| Compound | Symmetry | Functional | Longest distance from Ta to its first shell of neighbours [Å] |
|---|---|---|---|
| TiTaO4 | Cmmm, no. 65 | DFT (PBE) | 2.033 |